Ga<sub>4</sub>Ge<sub>4</sub>TeS<sub>3</sub> in No. 6
functional: rVV10
volume: 25 Å³ per atom

CdMg<sub>4</sub>S<sub>4</sub>Se in No. 119, biaxially strained by -4.5% in the (110) plane
functional: PET-OMat-S (machine-learned potential)
volume: 24 Å³ per atom

ZnHgPb<sub>2</sub>O<sub>6</sub> in No. 146
functional: SevenNet-l3i5+D3(BJ) (machine-learned potential)
volume: 14 Å³ per atom

ordered Si<sub>0.25</sub>Ge<sub>0.75</sub> in No. 166
functional: DFT-HSE06
volume: 22 Å³ per atom